DFT results

Q: What does r²SCAN+rVV10 give for triclinic C9H12N2O3S [P-1]?
A: The energy above the ground-state hull is 201 meV/atom, the atomisation energy per atom is 4.67 eV/atom and the ρ is 1.49 g/cm3.